| crystal | system | functional | frequency of the lowest Γ-point optical mode (negative values denote imaginary frequencies) [cm-1] |
|---|---|---|---|
| C15 NbCr<sub>2</sub> | uniaxial [110] strain of -1.2% | DFT (r2SCAN) | 196.0 |